Calculated properties

Ni atom inserted into amorphous Al2SiO5, charge +2, Fermi level at mid-gap, mean over cells' lowest sites; r²SCAN+rVV10 on r²SCAN geometries (remark: not checked against measurements; a learned potential made the glass); heat of solution relative to bulk Ni: 1.73 eV; solution energy referenced to the isolated Ni atom: -3.12 eV
Au in Fm-3m, F trapped at a vacancy, F next to 12 Au; RPBE on rescaled r²SCAN geometries (remark: not checked against measurements); vacancy trapping energy of interstitial fluorine neglecting zero-point energy (positive when trapping is favorable): 1.18 eV
splitting of CCCH(O)O* into co-products HCOO* and C2* on the (100) face of iridium; RPBE//rev-vdW-DF2; energy barrier for the surface reaction from the adsorbed initial state: 0.12 eV
amorphous oxide with a metal composition of In:Ga:Zn = 1:4:1, 48 Ga atoms, defect-free, quenched sample 8; r²SCAN (remark: not checked against measurements; a learned potential made the glass); average initial-state chemical shift in Ga 1s binding energy for the 30 sites that are 4-fold coordinated by oxygen, referenced to the mean over all gallium sites: 0.02 eV; average initial-state chemical shift in Ga 1s binding energy for the 14 sites that are 5-fold coordinated by oxygen, referenced to the mean over all gallium sites: -0.06 eV; average initial-state chemical shift in Ga 1s binding energy for the 4 sites that are 6-fold coordinated by oxygen, referenced to the mean over all gallium sites: 0.05 eV
amorphous gallium zinc oxide with an atomic Ga:Zn ratio of 5:1, O atom (bonded to 3 Ga at 1.82 to 2.00 Å), defect-free, quenched sample 3; r²SCAN with semicore states (remark: such values missed their lab check; a learned potential made the glass); oxygen-17 quadrupolar coupling C_Q: 3.57 MHz
an extra Zn atom in amorphous La2O3, mean over cells' lowest sites; PBEsol on r²SCAN geometries (remark: not checked against measurements; a learned potential made the glass; charge or spin leaves the guest in some cells); charge-state transition level (2+/0) referenced to the VBM: 2.40 eV
the aqueous cleavage of the Si-Si bond of SiH2F-SiH3 (a cluster model of silicon) by F⁻ with NH4⁺, 3 further explicit waters, etchant at 1 mol/L, its parts already together, an alternative to the lowest path found, associative path; r²SCAN-D4/SMD//B3LYP-D4 (remark: this method missed its lab check; rough, as a constrained structure stands in for a saddle); largest free energy barrier at 25 °C measured from the reactants or any preceding minimum: 64.3 kJ mol⁻¹
Ru(0001), with a full layer of H in fcc hollows, recoil ejection of RuH from the surface, kick along the outward normal to the group RuH as a whole with ligands that it shared with its neighbours, which has 9 Ru-Ru, 2 Ru-H and 2 H-Ru bonds to the surface and whose Ru lies 1.04 Å below the highest atom, 1.01 nm² cell at 0 K; r²SCAN; average Ru–Ru bond distance to the substrate before the kick: 2.67 Å; pre-kick mean Ru-H bond length to the surface: 1.87 Å; pre-kick mean H-Ru bond length to the surface: 1.87 Å; length of the group's internal Ru-H bond before the kick: 1.87 Å; sum of Bader charges over the group's atoms prior to recoil: -0.04 e; q(Ru) of the kicked atom (Bader partitioning, before recoil): 0.18 e